Calculated properties

bare W(110) slab, reaction Mo(CO)6 → Mo(CO)5* + CO* at a full inhibitor layer of methanethiol (bound by MeSH → CH3S* + ½ H2; 8.1 per nm²), 1.48 nm² cell; r²SCAN+rVV10 (remark: not checked against measurements; other bonds change too; the inhibitors move aside, over an unknown barrier); adsorbed-product state energy with respect to the isolated reactants: 1.36 eV